Calculated properties

When PbSn (R-3m) (-1.5% biaxial strain in the (10-10) plane) is calculated with MACE-MPA-0 (machine-learned potential), the V/N is 29.6 Å³ per atom. When Ga2InScO6 (No. 8) (biaxial ε∥ = -1%, (001) plane) is calculated with SevenNet-0+D3(BJ) (machine-learned potential), the V/N is 12.0 Å³ per atom. We ran PBE on Cd4YPO4 (No. 123) and found that its density of states at the Fermi level is 0.015 states/eV per atom, its Voigt–Reuss–Hill shear modulus is 35.31 GPa, its Young's modulus (Voigt–Reuss–Hill average) is 93.31 GPa, its elastic tensor component C11 is 149.2 GPa, its elastic tensor component C12 is 86.53 GPa and its elastic tensor component C13 is 46.77 GPa. When MgAgHBr2 (No. 10) is calculated with PBEsol, the V/N is 20.4 Å³ per atom. When ScCuMn2S4 (P4/mmm) is calculated with PBE, the enthalpy of formation is -0.53 eV atom⁻¹. We ran SevenNet-l3i5 (machine-learned potential) on CrW2N3 (No. 187) (remark: not the ground state) and found that its lowest Γ-point phonon frequency excluding acoustic modes (imaginary reported as negative) is -55.70 cm-1. When Ge5Si (Imm2) is calculated with PBEsol, the lowest Γ-point phonon frequency excluding acoustic modes (imaginary reported as negative) is 75.48 cm-1. When GeSi2N4 (No. 11) is calculated with PBE0@PBE, the calculated min. direct gap is 5.898 eV. When TiZrPb2O6 (No. 38) is calculated with PBEsol (remark: doubtful), the conduction-band effective mass is 0.46 mₑ. We ran LDA on AlGaBP3 (No. 186) and found that its DOS within ~0.4 eV of EF is 0.343 states/eV per atom. We ran vdW-DF-C09 on AlSc4YN6 (No. 99) (remark: doubtful: the average over energy may be far from the value at the Fermi level itself, and can even change the other way) and found that its DOS within ~0.4 eV of EF is 0.035 states/eV per atom. When WTiSi2 (Pm) (+1.6% uniaxial strain along [100]) is calculated with PBEsol, the V/N is 14.4 Å³ per atom. When Pb3Si5 (No. 38) (at the lattice parameters of Sn3Si5) is calculated with PBEsol, the average nearest-neighbor distance ⟨dNN⟩ is 2.441 angstrom and the mean distance between the lead site and the 4 closest atoms is 2.681 angstrom. When Ta2WCN2 (Pm) (-1.2% biaxial strain in the (010) plane) is calculated with LDA, the calculated energy gap is 0.00 eV. When Pb3Na (No. 123) (biaxial ε∥ = -2.25%, (110) plane) is calculated with WC (remark: doubtful), the DOS within ~0.2 eV of EF is 0.517 states/eV per atom and the average electron speed at the Fermi level is 5.394 10⁵ m/s. We ran HSEsol on Cd2SeTe (R3m) (+1.2% biaxial strain in the (0001) plane) and found that its calculated min. direct gap is 0.883 eV. When ThAl2 (P6/mmm) (+2.4% uniaxial strain along [0001]) is calculated with MACE-MPA-0 (machine-learned potential) (remark: without LO-TO splitting), the maximum zone-center phonon frequency (no LO-TO splitting) is 388 cm-1. We ran PET-MAD-S 1.6+D3(BJ) (machine-learned potential) on Zr2HfS6 (No. 164) and found that its elastic tensor component C44 is 9.13 GPa and its ν_VRH is 0.234. We ran PET-OMat-S (machine-learned potential) on ScBaSiH (No. 187) and found that its B0 is 45 GPa. We ran SevenNet-l3i5 (machine-learned potential) on NbTaAsP (No. 8) and found that its Voigt–Reuss–Hill shear modulus is 87.72 GPa, its Young's modulus (Voigt–Reuss–Hill average) is 227.1 GPa, its ν_VRH is 0.294, its aggregate compressional wave velocity VP is 5.694 km s⁻¹, its vt (polycrystal) is 3.073 km s⁻¹ and its θD from elastic constants is 397.4 K. We ran TPSS on zinc-blende CdS (F-43m) (-2% biaxial strain in the (001) plane) and found that its calculated min. direct gap is 1.311 eV. Measurements on unstrained CdS (sphalerite, F-43m) find a band gap of 2.42 eV (298 K). We ran r²SCAN on Ta3WCr2C6 (No. 143) and found that its DOS within ~0.4 eV of EF is 0.381 states/eV per atom. We ran PBEsol on tetragonal chalcocite (Cu2S) (+1% [110] uniaxial strain) and found that its total energy per atom referenced to zero strain is 0.362 meV per atom and its uniaxial stress (tension positive) is 0.833 GPa. We ran PET-MAD-S 1.6 (machine-learned potential) on Zn2Br3I (No. 187) and found that its V/N is 30.2 Å³ per atom.